## MnSrGe (P4/nmm)
HSE06 results
calculated band-gap energy: 0.29 eV

## Lu3BiB4O12 (R3)
HSE06 results
calculated lowest direct bandgap: 5.50 eV
calculated E_gap with SO coupling: 4.57 eV